First-principles data

tantalum nitride (TaN) in No. 189, Ru interstitial migration by PBEsol on r2SCAN geometries (remark: not checked against measurements; may not be converged with the cell's size) → solution energy at the highest saddle (against bulk Ru) 9.98 eV
hafnium (Hf) in No. 194, Be interstitial migration by optB86b-vdW on r2SCAN geometries (remark: not checked against measurements) → solution energy at the highest saddle (against bulk Be) 2.65 eV
titanium diboride (TiB2) in No. 191, Mg interstitial migration by PBEsol on r2SCAN geometries (remark: not checked against measurements; may not be converged with the cell's size) → solution energy at the highest saddle (against bulk Mg) 12.39 eV
Ta in Im-3m, Cr migration by the interstitial mechanism by DFT (r2SCAN) (remark: not checked against measurements) → solution energy at the highest saddle (against bulk Cr) 4.09 eV
HfB2 in P6/mmm, Fe migration by the interstitial mechanism by DFT (r2SCAN) (remark: not checked against measurements; may not be converged with the cell's size; a structure wasn't relaxed in its final electronic state) → solution energy at the highest saddle (against bulk Fe) 9.63 eV